Simulation summary

r²SCAN+rVV10 predicts that a (10-10)-oriented surface of trigonal cesium hexachlorocerate(IV) (P-3m1, trigonal) (outermost layer CsCl, subsurface 2 Cl, from the bulk band edges) has a valence band maximum below the vacuum level of 6.81 eV. r²SCAN+U predicts that orthorhombic iron antimonate (131) (Cmmm, orthorhombic) (outermost layer O, subsurface O and FeSb) has a calculated E_g,surf of 2.16 eV. HSE06 gives rhombohedral AlLu3O6 (11-20) (R-3, rhombohedral) (outermost layer half a plane of O, subsurface Lu, from the bulk band edges) an electron affinity (EA) of 0.26 eV. r²SCAN+rVV10 with HSE06 band edges predicts that O on As's site in Mg2SnSiAs4 (I-4) (in the growth that favours it most) has a formation energy with the Fermi level at midgap of 2.09 eV. r²SCAN with HSE06 band edges predicts that a Cd interstitial (Cd_i) in monoclinic Cd2O17P6 (P2_1/c, monoclinic) (at the chemical potential limit most favorable to the defect) (remark: further charges may be stable; By its imaginary polar vibration the perfect crystal would distort at 0 K, and these numbers are for the undistorted form) has a formation energy with the Fermi level at midgap of 2.03 eV. r²SCAN+rVV10 predicts that monoclinic lutetium thiophosphate (110) (P2_1/c, monoclinic) (outermost layer S, subsurface 2 S) has a calculated E_g,surf of 2.41 eV. r2SCAN gives orthorhombic GeIn2S4 (100) (Pnma, orthorhombic) (outermost layer S, subsurface Ge) a displacement of surface sulfur atoms away from the middle of the slab of 0.17 Å. HSE06 gives an O interstitial (O_i) in orthorhombic calcium titanate (Pnma, orthorhombic) (remark: By its imaginary polar vibration the perfect crystal would distort at 0 K, and these numbers are for the undistorted form) an ε(+2/0) − E_v of 1.07 eV, an E_c − ε(+2/0) of 2.85 eV, an ε(0/-2) − E_v of 2.76 eV and an E_c − ε(0/-2) of 1.16 eV. r²SCAN+U predicts that monoclinic BaMo2O16P4 (010) (P2_1/c, monoclinic) (outermost layer half a plane of O, subsurface half a plane of O, MoP, O, O, O, O, P, O, O, Ba, O, O, P, O, O, O, O, MoP, 2 O, 2 O and MoP, from the bulk band edges) has an electron affinity (EA) of 4.88 eV. HSE06 gives the (20-1) surface of InSb2S4F (C2/m) (ending in 2 S over Sb, from the bulk band edges) a valence band maximum below the vacuum level of 6.06 eV. r²SCAN+U predicts that trigonal CrO6TbTe (10-10) (P-31c, trigonal) (outermost layer Cr (out of CrTe), subsurface half a plane of O, half a plane of O, Te (out of CrTe) and Tb2O4) (remark: 4f levels left out) has an energy of filled surface states above the top of the valence band of 0.13 eV, an energy separation of unfilled surface states below the conduction-band bottom of 0.98 eV and a mean tensile surface stress (τ_11 + τ_22)/2 of -0.3 N/m. r2SCAN gives the (101) surface of EuCuTeF (P4/nmm) (ending in Te over CuF) a surface energy σ of 0.51 J m-2. r²SCAN+rVV10 predicts that orthorhombic AgBrHgS (Pmma, orthorhombic) has a calculated bandgap energy of 1.60 eV. r2SCAN predicts that the (001) surface of Ag2Cu(NO3)4 (P-1) (ending in O (out of NO) over O (out of NO), half a plane of O, N (out of NO), N, 2 O, Ag, Cu, Ag, 2 O, N, NO, 4 O, NO, O, NO and O, from the bulk band edges) has a valence band maximum below the vacuum level of 7.52 eV. r2SCAN predicts that the (001) surface of Sc6AsS4 (Cmcm) (ending in S over Sc and ScAs) has a workfunction of 3.98 eV. r²SCAN+U+rVV10 predicts that the (013) surface of CoMoTeO6 (P21212) (ending in half a plane of O over half a plane of Te, O (out of CoO2), half a plane of O, Mo, O, O, half a plane of O, CoO (out of CoO2), half a plane of Te, CoO2, half a plane of O and Mo) has a Co magnetic moment (topmost sites, within atomic spheres) of 2.54 μ_B. r2SCAN predicts that one tantalum and one yttrium atom with their lattice sites swapped in monoclinic N6Ta3Y (P2_1/m, monoclinic) (charge: 0) has an energy required to interchange two atoms on nearby lattice sites of 1.44 eV. HSE06 predicts that Cl on the S site (ClS) in orthorhombic BaS4Tb2 (Pnma, orthorhombic) (multiplicity 4, Wyckoff letter c, fractional position 0.48, 0.25, 0.28) (remark: 4f levels left out) has an ε(+1/0) − E_v of 2.55 eV and a donor ionization energy (+1/0) of 0.03 eV. r2SCAN gives Mn4Sb3As (P-6m2) a magnetic moment of 1.87 Bohr magnetons per atom. r2SCAN gives monoclinic Ca2NiSn2 (010) (C2/m, monoclinic) (outermost layer Ca2NiSn2, subsurface Ca2NiSn2) a workfunction of 3.57 eV. r²SCAN+U predicts that monoclinic Ca2Mn3O8 (31-1) (C2/m, monoclinic) (outermost layer 2 O, subsurface Mn) has a surface energy σ of 1.02 J m-2. r2SCAN gives orthorhombic GaNiY (001) (Pnma, orthorhombic) (outermost layer Y, subsurface NiGa) a displacement of surface yttrium atoms away from the middle of the slab of -0.17 Å. HSE06 predicts that a La-on-Pd antisite (LaPd) in tetragonal La2O5Pd2 (P4_2/m, tetragonal) (remark: further charges may be stable) has an ε(+1/0) − E_v of 1.96 eV and a donor ionization energy (+1/0) of 0.91 eV. r2SCAN predicts that a dilute Ga solute in CrGe (P213) (remark: it replaces Ge) has an enthalpy of dissolution per solute atom at saturation of 0.22 eV and a relaxation volume ΔV_rel of 0.9 Å³ per solute atom. HSE06 gives a Ru interstitial (Ru_i) in hexagonal H7LiMg2Ru (P6_3/mmc, hexagonal) an ε(-3/-4) − E_v of 3.92 eV and an E_c − ε(-3/-4) of 0.62 eV. r²SCAN with HSE06 band edges gives Cl on O's site in Y3ScO6 (Cmc21) (site 8b at 0.16 0.01 0.27) (remark: further charges may be stable) a 300 K emission peak width (FWHM) for capture of a VBM hole by the 0 charge state of 0.63 eV. r²SCAN+rVV10 predicts that monoclinic PdPtS4 (C2/m, monoclinic) has an area-normalized exfoliation energy of 19.8 meV/Å^2, a layer exfoliation energy (ΔE_exf) of 71 meV/atom and an exfoliation energy E_exf referenced to a more stable stacking sequence of 22.3 meV/Å^2. r²SCAN with HSE06 band edges gives H in an interstitial position (H_i) in hexagonal AgLa3S7Si (P6_3, hexagonal) (at the chemical potential limit most favorable to the defect) a formation energy with the Fermi level at midgap of 1.60 eV. r2SCAN predicts that a (11-1)-oriented surface of tilasite (AsCaFMgO4) (outermost layer F, subsurface Mg, from the bulk band edges) has a valence band maximum below the vacuum level of 7.34 eV. r2SCAN gives an isolated Ru solute atom in C40 vanadium disilicide (remark: it replaces V; with a chemical potential of -1.39 eV for the replaced atom) a ΔH_sol (elemental solute reference) of -1.34 eV. HSE06 gives Cl on the O site (ClO) in orthorhombic ordered Sn0.75Ge0.25O2 (Immm, orthorhombic) (Wyckoff position 4h (0, 0.2, 0.5)) an ε(+1/0) − E_v of 2.87 eV and a donor ionization energy (+1/0) of 0.02 eV. HSE06 gives C on S's site in Al2CS (I-42d) (remark: further charges may be stable) an ε(+4/+2) − E_v of 0.30 eV, an E_c − ε(+4/+2) of 2.23 eV, an ε(+2/-1) − E_v of 0.86 eV, an E_c − ε(+2/-1) of 1.66 eV, an ε(-1/-2) − E_v of 1.44 eV and an E_c − ε(-1/-2) of 1.08 eV.